Q: What does r²SCAN give for LaNiCu2 in R3m?
A: The density of states within about 0.4 eV of the Fermi level is 0.561 states/eV per atom.

Task: estimate the PBE0@PBE result for Cd3Zn3S2Te4 in Pm.
Answer: computed band gap 1.7 eV

Q: What does WC give for ZrNi2SiGe in I4mm (1 + 1 superlattice)?
A: The density of states within about 0.4 eV of the Fermi level is 0.624 states/eV per atom.

Q: What does MS-B86bl give for Ti3In in Pmmn?
A: The density of states within about 0.4 eV of the Fermi level is 1.028 states/eV per atom.

Q: What does WC give for orthorhombic Ti3Sn?
A: The computed band gap is 0.0 eV.

Q: What does vdW-DF-cx give for V2RuPt in Pmmm (2 + 2 superlattice) (remark: doubtful: it includes the strain energy of another functional's geometry)?
A: The formation energy is -0.3 eV per atom.

Task: estimate the r²SCAN50 result for MgZrO3 in R3c.
Answer: computed band gap 10.0 eV

Task: estimate the GGA-PBEsol result for TiGaRuIr in P3m1 (3 + 3 superlattice).
Answer: elastic Debye temperature 419.3 K

Task: estimate the DFT-LDA result for MgFePt2 in Pmmm.
Answer: formation energy -0.4 eV per atom

Q: What does EAM (force field) give for Ni2Pd2Au in Pmmn (2 + 2 superlattice)?
A: The shear modulus (Hill average) is 39.85 GPa, the Young's modulus (Hill average) is 110.3 GPa, the Poisson's ratio (Hill average) is 0.384, the longitudinal speed of sound in a polycrystal is 4.106 km/s, the transverse speed of sound in a polycrystal is 1.780 km/s and the elastic Debye temperature is 248.8 K.

Task: estimate the r²SCAN result for Zr6CdIn in F4_132 (2 + 2 superlattice).
Answer: density 7.216 g/cm³, mean distance to the nearest neighbour 2.897 Å, lattice constant a 11.26 Å, mean distance from In to its 12 nearest neighbours 3.152 Å and mean distance from Cd to its 12 nearest neighbours 3.141 Å

Task: estimate the HSE result for CsScCdS3 in Cmcm.
Answer: median energy of the optical transitions 6.666 eV

Task: estimate the GGA-PBEsol result for MgHf2C in R-3m.
Answer: density of states within about 0.4 eV of the Fermi level 0.452 states/eV per atom

Q: What does mTASK give for a 2D sheet of Te2Se (two layers, turned 180°, Te over Se)?
A: The computed band gap is 0.6 eV.

Task: estimate the GGA-PBEsol result for Hf2ZrScNb4 in Cmm2 (2 + 2 superlattice).
Answer: volume 20 Å³ per atom

Q: What does r²SCAN give for PtGeO in Pca2_1?
A: The volume is 14 Å³ per atom.